DFT results

We ran r2SCAN molecular dynamics on the recoil ejection of MoBr2 from the surface of initially bare Mo(110), then modified (added Br: 7.2 per nm²) (kick along the outward normal to the group MoBr2 as a whole with ligands that it shared with its neighbours, which has 10 Mo-Mo and 4 Br-Mo bonds to the surface and whose Mo lies 2.08 Å below the highest atom, 0.84 nm² cell at 0 K, one trajectory after a recoil of 9.642 eV) and found that its rise of the MoBr2 (at 21.74 fs) is 0.570 Å, its rise of the MoBr2 (at 43.38 fs) is 1.07 Å, its rise of the MoBr2 (at 67.98 fs) is 1.57 Å, its rise of the MoBr2 (at 95.99 fs) is 2.04 Å, its rise of the MoBr2 (at 130.53 fs) is 2.52 Å and its rise of the MoBr2 (at 178.53 fs) is 3.02 Å.